Computed values

## Li2NiH5 in Cmcm
HSE06 results
theoretical energy band gap: 1.30 eV

## TiPN$_3$ in P$\bar{1}$
r2SCAN results
shear modulus of elasticity: 145 GPa
Young's modulus: 360 GPa
Poisson ratio (ν): 0.24
volumetric mass density: 4.09 g cm⁻³
hydrostatic bulk modulus: 228 GPa
universal anisotropy factor A$_U$: 0.40

## Tl2InPuS4 in P2/m
r²SCAN+rVV10 results
shortest In–S bond length: 2.68 angstrom
shortest Pu–S bond length: 2.77 angstrom
shortest Tl–S bond length: 3.16 angstrom

## C$_{18}$H$_{32}$CuN$_2$O$_{16}$ in P$\bar{1}$
r²SCAN+rVV10 results
shortest Cu–O bond length: 1.95 angstrom